Relaxed structures from a DFT study of a free-standing 0.65 nm thick (0001) film of Os (P63/mmc); 3 atomic layers, with 7.7 Cl atoms/nm² adsorbed in an ordered layer on the top face

They can include metastable forms, forms that only their symmetry keeps from distorting, and reference structures, such as a clean host or a free molecule. Many lattices were held, and may come from another functional.

A film (1 Cl and 6 Os atoms), relaxed in PBEsol:
7
Lattice="4.1108 2.3734 0 -1.3703 2.3734 0 0 0 19.3" pbc="T T F"
Os 0.174 3.046 7.513
Os 2.908 3.042 7.516
Os 0.168 1.459 9.606
Os 1.544 3.835 9.579
Os 0.181 3.047 11.654
Os 2.871 3.017 11.652
Cl 1.78 2.382 13.673

A film (1 Cl and 6 Os atoms), relaxed in r2SCAN:
7
Lattice="4.1108 2.3734 0 -1.3703 2.3734 0 0 0 19.3" pbc="T T F"
Os 1.533 0.89 7.582
Os 2.908 3.266 7.578
Os 0.165 1.683 9.656
Os 2.899 1.679 9.685
Os 1.487 0.864 11.735
Os 2.908 3.267 11.735
Cl 0.463 0.272 13.81
